Calculated properties

Sn2Bi2Se5 (C2/m, #12) by r2SCAN+rVV10 -> highest vibration at Γ, without the longitudinal shift 161 cm⁻¹
Sn2OBr2 (C2/m, #12) by r2SCAN+rVV10 -> highest vibration at Γ, without the longitudinal shift 612 cm⁻¹, strongest Raman line between 120 and 400 cm⁻¹ 151 cm⁻¹, scattering efficiency of the strongest Raman line between 120 and 400 cm⁻¹ 1204.8 10⁻⁹ per cm and steradian, scattering efficiency of all the Raman lines between 120 and 400 cm⁻¹, longitudinal ones aside 1516.9 10⁻⁹ per cm and steradian, share of the strongest Raman line between 120 and 400 cm⁻¹ in the spectrum's area 28 %